First-principles data

GaAs (gallium(III) arsenide), W_Ga, charge 0, spin 1/2, about D2d symmetry, nucleus: W with 4 As at 2.45 Å, part of the defect and with the most spin | HSE (remark: transition-metal guests' couplings missed their lab check; the ground state is unsure; the orbital term is left out, and may be large; the isotropic part lacks core polarization; in a test radical the isotropic part was over 25% off the all-electron value) | axial ¹⁸³W hyperfine coupling b (A∥ = a + 2b): 20.8 MHz
monoclinic HfO2 in P21/c, W on Hf's site next to a vacancy of Hf, charge -1, spin 1/2, about C1 symmetry, nucleus: W with 7 O at 1.75 to 2.30 Å, part of the defect, 3.67 Å from the atom with the most spin | PBEsol on HSE06 geometries (remark: transition-metal guests' couplings missed their lab check; this charge is never the stable one; the isotropic part lacks core polarization) | axial ¹⁸³W hyperfine coupling b (A∥ = a + 2b): -0.11 MHz
diamond-cubic Ge in Fd-3m, W on Ge's site, at the measured lattice, charge -1, spin 1/2, about D2d symmetry, nucleus: W with 4 Ge at 2.44 to 2.45 Å, part of the defect and with the most spin | r2SCAN on HSE06 geometries (remark: transition-metal guests' couplings missed their lab check; the orbital term is left out, and may be large; the isotropic part lacks core polarization; in a test radical the isotropic part was over 25% off the all-electron value) | axial ¹⁸³W hyperfine coupling b (A∥ = a + 2b): 12.0 MHz